surface reaction NH<sub>3</sub>_ads → NH<sub>2</sub>_ads + H_ads on CoSi(100), Co/Si termination
functional: optB88-vdW//rev-vdW-DF2
remark: not checked against measurements
ΔE of reaction with adsorbates at infinite separation: 0.06 eV

α-quartz SiO2(0001) with 9.7 geminal silanols per nm², etch step (*O)2SiF2 + HF(g) + H2O(g) → (*O)SiF3 + *OH + H2O(g) (HF breaking the Si-O back bond, with H2O as the proton's relay), 1.44 nm² cell
functional: ωB97M-V//r2SCAN+rVV10 with a CCSD(T) cluster correction
remark: r2SCAN+rVV10 missed its lab check on barriers; a better way to the gas may need less; a higher saddle may lie on the way; a lower path may exist; the saddle covers only a later part of the step
effective barrier including desorption, defined as the largest rise from any state to a later state: 1.32 eV

bare monoclinic HfO2(-111), reaction AlMe3 → AlMe2* + Me* (dissociative adsorption), 1.31 nm² supercell
functional: r2SCAN+rVV10
remark: not checked against measurements
energy change on reactant adsorption (adsorbed minus separated): -2.43 eV
reaction energy ΔE (separated reactants → product): -2.22 eV

a-InGaZnO<sub>4</sub>, O atom (bonded to 3 In; 3.03 Å from the defect) at interstitial H (charge +1; as a hydroxyl; nearest metals In at 2.5 Å, Ga at 2.5 Å, Zn at 2.5 Å, In at 2.5 Å and In at 3.0 Å)
functional: LAK on r2SCAN geometries
remark: such values missed their lab check; a learned potential made the glass
¹⁷O QCC (C_Q): 4.75 MHz

gaseous SF3Br, name: bromotrifluorosulfur
functional: ωB97M-V//ωB97X-D3(BJ)
remark: not checked against measurements
vertical ionisation energy (VIE): 11.73 eV
vertical EA: 0.96 eV
EA_ad: 2.48 eV

the reaction 5 Mo(N(CH3)2)4(g) + 3 SiH4(g) → Mo5Si3(s) + 16 HN(CH3)2(g) + 4 CH3NCH2(g)
functional: ωB97M(2) with measured sublimation enthalpies and rev-vdW-DF2's formation energy of the solid
remark: the same calculation in ωB97M-V missed its lab check
Δ<sub>r</sub>H(298 K): -9.19 eV

H–Si(100)(2×1) with one Si–H bond per dimer atom, loss peak (mostly the Si-H stretch of SiH bonded to three Si) in the infrared difference spectrum (after less before, reacting groups only, field normal to the surface, 20 cm-1 line width) of the step Si-H* + HfCl4 → Si-Cl* + HfHCl3, cell area 1.2 nm²
functional: r2SCAN+rVV10
remark: not checked against measurements; this method's intensities are noisy on Si and Ge, and weak ones by twofold or more; the product may have lower forms
I<sub>IR</sub> lost per cell (one line of equal height): 17 km/mol

surface reaction Al(CH<sub>3</sub>)<sub>2</sub>BrCl_ads → Al(CH<sub>3</sub>)<sub>2</sub>Cl_ads + Br_ads on Al<sub>3</sub>Sc(111), Al/Sc termination
functional: rev-vdW-DF2
remark: this method missed its lab check
barrier height from the adsorbed reactant to the transition state: 0.08 eV

MoF<sub>4</sub> on Mo(321)
functional: detailed balance with unit sticking on rev-vdW-DF2
remark: this method missed its lab check on binding energies; some starts fell apart, so it may be short-lived
log10(k<sub>d</sub>/s⁻¹) for desorption at 200 °C: -36.0
log10(k<sub>d</sub>/s⁻¹) for desorption at 300 °C: -26.4
log10(k<sub>d</sub>/s⁻¹) for desorption at 400 °C: -19.7

gas-phase reaction BiH2(nPr) → BiH + C3H8
functional: ωB97M(2)//PBE0-D3(BJ)
remark: not checked against measurements; spin-orbit coupling is treated only roughly
ΔrH(298 K): -21.9 kJ mol⁻¹

OH-terminated 4H-SiC(0001) (one OH per surface Si atom), reaction O-H* + MoCl5 → O-MoCl4* + HCl, 0.98 nm² supercell
functional: HSE06-D3(BJ)//r2SCAN+rVV10 with a ωB97M-V cluster correction
remark: not checked against measurements; on the hexagonally stacked one of this polytype's two terraces
reaction energy from the separated reactants to the adsorbed products: -0.83 eV
ΔE, separated reactants → separated products: -0.52 eV
energy of desorption of the volatile product: 0.30 eV

otherwise H-passivated Si(110) surface, reaction SiHCl(g) → SiHCl* (addition to dangling bonds; the Si atom bridges the two sites) at two bonded surface atoms (bare Ge and bare Ge), 1.25 nm² surface cell
functional: HSE06-D3(BJ)//r2SCAN+rVV10 with a ωB97M-V cluster correction
remark: not checked against measurements
reaction energy from separated reactants to product: -2.25 eV